1. the reaction Si2H6* → 2 SiH3* on Co/Si-terminated CoSi(100) precovered with 4.3 PF3 per nm², 1.17 nm² cell: rev-vdW-DF2 (remark: the barrier may be too high, as the path starts above the reactants' lowest state; a lower path, on which other bonds change too, may exist) transition-state Si–Si bond length for the bond being broken 3.03 Å, modulus of the imaginary harmonic frequency of the transition structure on a rigid slab 58 1/cm, Bader charge on the adsorbate in the transition state (net) 0.16 e, ZPE correction to the forward barrier 0.01 eV